DFT results

According to HSE06, the (010) NbCuTe2 surface (space group #11) (film 5.7 angstroms in thickness) has a calculated smallest valence-to-conduction band gap at the same k-point of 1.013 eV. At the r2SCAN level, the (11-20) Ir2CoZn surface (space group #160) (film 5.4 angstroms in thickness) (remark: doubtful) shows a vacuum work function of 4.72 eV. At the mBEEF level, potassium on the strontium site (site 2 of 2) in BaSr2Cu (space group #160) (on 1 of 14 sublattice sites) shows a near-Fermi-level density of states (DOS, window half-width ≈ 0.4 eV) of 1.010 states/eV per atom. According to HSE06, the (001) MgIn8 surface (space group #139) (film 7.3 angstroms in thickness) has a valence band maximum below the vacuum level of 4.14 eV. At the LDA level, the (110) Rb2LiAlH6 surface (space group #225) (film 11.3 angstroms in thickness) (remark: doubtful: it includes the strain energy of another functional's geometry) shows a surface energy of 0.53 J/m². According to PBEsol, the (11-20) TlGeSbBr6 surface (space group #149) (film 10.7 angstroms in thickness) has a valence band maximum below the vacuum level of 6.10 eV. According to LDA, Pd5Zn6 (space group #12) has a near-Fermi-level density of states (DOS, window half-width ≈ 0.4 eV) of 0.300 states/eV per atom. According to MACE-MPA-0 (machine-learned potential), HfV2O6 (space group C2/m) has a bulk modulus B0 of 118 GPa. According to HISS, the (110) SrZrPd2 surface (space group #123) (film 9.6 angstroms in thickness) has a calculated electronic band gap of 0.00 eV. At the HSE06 level, the (100) Ag2In3 surface (space group #12) (film 4.5 angstroms in thickness) shows a vacuum work function of 4.13 eV. According to MACE-MPA-0 (machine-learned potential), the neutral calcium self-interstitial in CaPdO3 (space group #182) (30-atom cell, μi = μi(pure element)) has a formation energy E_f of -4.51 eV. At the AM05 level, silver on the magnesium site (site 3 of 3) in Mg5ZnO6 (space group #146) (on 1 of 20 sublattice sites) shows a total magnetization of the cell of 0.998 Bohr magnetons and a largest on-site spin moment of 0.348 Bohr magnetons. At the HSE06 level, the (100) ScSbTe surface (space group #139) (film 4.1 angstroms in thickness) shows a valence band maximum below the vacuum level of 5.28 eV. At the r2SCAN level, the (11-20) Ga3AlPAs3 surface (space group #156) (film 9.9 angstroms in thickness) shows a conduction band minimum below the vacuum level of 3.83 eV. According to r2SCAN, a thin film exposing the (110) face of Sr2AuBi (around 8 Å in thickness) has a valence band maximum below the vacuum level of 3.08 eV. According to PBEsol, zirconium on the scandium site in Sc2TiB6 (space group #162) (on 1 of 12 sublattice sites) has a near-Fermi-level density of states (DOS, window half-width ≈ 0.4 eV) of 0.256 states/eV per atom. At the GAM level, IrPtCo6Ni2 (space group #6) shows a volume per atom of 12.2 Å3/atom. According to HSE06, RuFeRhGa (space group #216) has a calculated electronic band gap of 0.00 eV. At the r2SCAN level, a neutral Na vacancy in NaSrBO3 (space group P21/c) (48-atom cell) shows a mean outward NN displacement Δr around the defect of 0.136 Å and a maximum atomic displacement in the host lattice of 0.241 Å. According to rev-vdW-DF2, a two-dimensional structure of ordered GeS0.25Se0.75 (space group #36) (number of layers: 1) has a formation energy from the elements of -0.16 eV atom⁻¹. According to MACE-MPA-0+D3(BJ) (machine-learned potential), the (010) magnesium orthogermanate surface (space group #55) (film 9.0 angstroms in thickness) has a surface energy of 1.60 J/m². At the TASK level, the (110) WCr8 surface (space group #139) (film 6.1 angstroms in thickness) shows a calculated electronic band gap of 0.00 eV. At the r2SCAN level, La2Ga2Sn (space group #127) shows a near-Fermi-level density of states (DOS, window half-width ≈ 0.4 eV) of 0.526 states/eV per atom. At the LDA level, a thin film exposing the (110) face of LaYAgCu (around 8 Å in thickness) shows a near-Fermi-level density of states (DOS, window half-width ≈ 0.2 eV) of 1.004 states/eV per atom. At the r2SCAN level, Si2As2O (space group #36) shows an electron band mass of 0.42 m_0. At the PBEsol level, the (110) surface of Ta5W3 (space group P4/mmm) (9.1 Å film) shows a vacuum work function of 4.84 eV. At the PBEsol+DMFT level, Ni4CuAg (space group #2) shows a largest long-lived d-shell local moment in the paramagnetic state of 0.343 Bohr magnetons, a largest instantaneous d-shell magnetic moment of 1.016 Bohr magnetons and a m*/m_band of 2.452. At the SevenNet-0 (machine-learned potential) level, a neutral lanthanum vacancy defect in LaTaN2O (space group #57) (40-atom cell, μi = μi(pure element)) shows a formation energy E_f of 6.89 eV. At the r2SCAN level, a neutral calcium-on-platinum antisite defect (4-fold site) in Ca2RhPt3Si4 (space group #115) (cell size N_atoms = 40) shows a mean outward NN displacement Δr around the defect of 0.230 Å and a maximum atomic displacement in the host lattice of 0.235 Å. At the PBEsol level, a neutral scandium-on-rhodium antisite defect in YScRhNi (space group #216) (cell size N_atoms = 32) shows a near-Fermi-level density of states (DOS, window half-width ≈ 0.4 eV) of 0.706 states/eV per atom. According to HSE06, MgSc2Pd3 (space group #123) has a bulk modulus B0 of 107 GPa. According to TM, silicon on the bismuth site (site 2 of 3) in La2RhBi4 (space group #115) (on 1 of 16 sublattice sites) (remark: doubtful: it includes the strain energy of another functional's geometry) has a substitution energy of 1.35 eV.